Compound; Space group; Functional; Lowest optical phonon at the zone centre (negative if imaginary) [cm⁻¹]
rhombohedral RbLaF4; R-3m; PBEsol+D3(BJ); 64.32